First-principles data

| compound | system | theory | remark | binding energy offset of the yttrium 3d5/2 photoemission peak from the substrate's own peak [eV] | initial-state contribution to the Y 3d5/2 core-level shift relative to the substrate peak [eV] | final-state component of the Y 3d5/2 CLS (referenced to the substrate line) [eV] |
|---|---|---|---|---|---|---|
| fluorinated (111) face of bixbyite-structured Y2O3 carrying 3.1 bridging fluorine atoms per square nanometer | surface Y atom (bonded to 5 O and F, and to Cl of the adsorbate; 1.4 Å below the adsorbate-free surface's top heavy atom; one of 2 alike) beside reacted MoO2Cl2 (split into ClMoO2 (on O and Y) and Cl (on Y)), adsorbed at an areal density of 0.52/nm² | r2SCAN ΔSCF on r2SCAN+rVV10 geometries | its lab check passed, but had no case like this; other products may be lower; less sure for a transition metal in a compound | 0.67 | 0.68 | -0.01 |